Calculated properties

Q: What does HSE give for molybdenum-site carbon (C$_{Mo}$) in 2H-moly disulfide in P6$_{3}$/mmc (remark: a charge may not be stable)?
A: The transition level above valence band (-1/-2) is 1.18 eV and the transition level below conduction band (-1/-2) is 0.27 eV.

Task: estimate the PBEsol on r²SCAN geometries result for an extra Li atom in porous organosilicate glass (SiCOH) with two methyl groups to three Si (mean over cells' lowest sites) (remark: not checked against measurements; the glass is a bond-switching model).
Answer: transition level above valence band (+1/0) 5.19 eV

Q: What does G0W0 from r²SCAN + r²SCAN relaxation energies give for silicon-site titanium (Ti$_{Si}$) in beta-trisilicon tetranitride (remark: less sure for a partly filled d or f shell; the host's gap may be too narrow; not converged with the cell's size; not checked against measurements)?
A: The transition level above valence band (0/-1) is 4.09 eV.

Task: estimate the DD-r²SCAN result for an interstitial titanium atom (Ti$_{i}$) in diamond cubic elemental silicon in Fd$\bar{3}$m (total magnetization (μB): 3 for q = +1, 2 for q = 0) (remark: this level is far from its measurements).
Answer: transition level above valence band (+1/0) 1.01 eV and transition level below conduction band (+1/0) 0.14 eV
In experiments on Si (Fd-3m), the defect level above the valence band is 0.89 eV (for Ti, donor (0/+), interstitial) and the defect level below the conduction band is 0.27 eV (for Ti, 298 K, donor, interstitial).

Task: estimate the dielectric-dependent range-separated hybrid r²SCAN result for the CH-on-Te defect in unsupported monolayer GaTe (remark: the defect holds the carrier little better than the perfect sheet does; a charge is only barely stable; such values missed their lab check).
Answer: transition level above valence band (+1/0) 0.19 eV, transition level below conduction band (+1/0) 2.65 eV and transition level relative to the vacuum level (+1/0) -5.90 eV

Q: What does dielectric-dependent range-separated hybrid r²SCAN give for fluorine adatom on free-standing single-layer 1T-HfS$_{2}$ (remark: a shallow level, mostly set by the cell's size; depends on the cell's size; one charge is never the lowest in HSE06 (negative U); such values missed their lab check)?
A: The transition level above valence band (0/-1) is 0.67 eV, the transition level below conduction band (0/-1) is 2.38 eV and the transition level relative to the vacuum level (0/-1) is -6.82 eV.

Q: What does HSE give for Te_P in single-layer phosphorene without substrate (remark: a charge is only barely stable; such values missed their lab check)?
A: The transition level above valence band (0/-1) is 1.58 eV, the transition level below conduction band (0/-1) is 0.01 eV and the transition level relative to the vacuum level (0/-1) is -3.88 eV.

Task: estimate the r²SCAN result for a vacancy on the oxygen sublattice (V$_{O}$) in m-hafnium(IV) oxide (ground-state structure at each charge state q) (remark: not checked against measurements).
Answer: transition level above valence band (+2/+1) 2.85 eV, pressure coefficient of the transition level's height above the valence band (+2/+1) -10 meV/GPa and pressure coefficient of the transition level's depth below the conduction band (+2/+1) 16 meV/GPa

Task: estimate the G0W0 from r²SCAN + r²SCAN relaxation energies result for aluminum-site antimony (Sb$_{Al}$) in alpha-aluminum(III) oxide in R$\bar{3}$c (remark: the host's gap may be too narrow; not converged with the cell's size; not checked against measurements).
Answer: transition level above valence band (+2/0) 4.88 eV

Task: estimate the HSE result for Cu on N's site in free-standing monolayer h-BN (remark: such values missed their lab check).
Answer: transition level above valence band (+2/+1) -0.66 eV, transition level relative to the vacuum level (+2/+1) -7.23 eV, transition level above valence band (+1/0) 1.47 eV, transition level relative to the vacuum level (+1/0) -5.10 eV, transition level above valence band (0/-1) 5.10 eV and transition level relative to the vacuum level (0/-1) -1.47 eV

Task: estimate the HSE result for silicon-site cobalt (Co$_{Si}$) in Si$_{2}$N$_{2}$O (disilicon dinitride oxide) in Cmc2$_{1}$ (ground-state structure at each charge state q) (remark: not checked against measurements).
Answer: transition level above valence band (0/-1) 1.29 eV, pressure coefficient of the transition level's height above the valence band (0/-1) 21 meV/GPa and pressure coefficient of the transition level's depth below the conduction band (0/-1) 37 meV/GPa

Q: What does HSE give for magnesium-site chromium (Cr$_{Mg}$) in rock salt magnesium monoxide (ground-state structure at each charge state q) (remark: not checked against measurements)?
A: The transition level above valence band (+2/+1) is 0.58 eV, the pressure coefficient of the transition level's height above the valence band (+2/+1) is -11 meV/GPa and the pressure coefficient of the transition level's depth below the conduction band (+2/+1) is 75 meV/GPa.